First-principles data

* (01-12)-oriented IrHg3O6 surface (space group R-3): r2SCAN surface energy 0.3 J/m²
* (01-3)-oriented Sn2In6Cd2AsP9 surface (space group P1): r2SCAN+rVV10 surface energy 0.8 J/m²
* (010)-oriented AgNa3Te2 surface (space group Ibam): r2SCAN+rVV10 surface energy 0.4 J/m²
* (111)-oriented AlNiGe surface (space group F-43m), spin-paired calculation: r2SCAN surface energy 1.4 J/m²